Ruddlesden-Popper strontium orthostannate (I4/mmm), uniaxial strain ∥ [110]: -1% by rigid-ion Morse (force field) -> volume 15 Å³ per atom
ordered Cd$_{0.5}$Zn$_{0.5}$Se$_{0.75}$Te$_{0.25}$ (C2) by hybrid DFT (HSE06) (remark: doubtful: the result may have an error that comes from the set-up or the analysis) -> hole mass (harmonic mean over directions) 0.262 m_e
LiNbO3-type zinc metagermanate (R3c), at 1.5 GPa by DFT (r2SCAN) -> volume 9 Å³ per atom
A15 V$_3$Ir, -1.2% biaxial strain parallel to (110) by MACE-MPA-0 (machine-learned potential) -> energy relative to the unstrained cell 4.758 meV/atom, mean in-plane stress, positive in tension -4.846 GPa
C4H16Cl6N2Pt (Immm), -0.8% uniaxial strain along [100] by HSE06+D3(BJ) (remark: doubtful) -> hole mass (harmonic mean over directions) 5.355 m_e
SnHg$_5$S$_3$Te$_3$ (Cm) by DFT (LDA) -> density of states within about 0.4 eV of the Fermi level 0.281 states/eV per atom
BaRh$_2$Sb$_2$ (barium rhodium antimonide) (I4/mmm) by DFT (r2SCAN) -> density 7.787 g/cm³, mean distance to the nearest neighbour 2.797 Å, lattice constant a 4.301 Å, lattice constant c 13.53 Å, mean distance from the Sb site to its 4 nearest neighbours 2.596 Å
intermetallic Cr$_2$Ir (Cmcm), +3% biaxial strain parallel to (001) by DFT (r2SCAN) -> longest distance from Cr to its first shell of neighbours 2.984 Å, strain normal to the (001) plane -2.578 %
Ba$_3$In$_2$As$_2$P$_2$ (Cm), -1.5% biaxial strain parallel to (001) by hybrid DFT (HSE06) -> volume 30 Å³ per atom
intermetallic Co$_2$IrNi$_3$Ga$_2$ (P-4m2), +1.5% biaxial strain parallel to (001) by PBEsol+SOC -> net moment 0.5 μB per atom
intermetallic V$_3$Nb$_2$Al (P4/mmm) by HISS+SOC -> volume 15 Å³ per atom
Ga$_2$TaBiO$_8$ (gallium tantalum bismuth oxide) (Cmmm), at 6 GPa by B3LYP -> calculated band gap 2.2 eV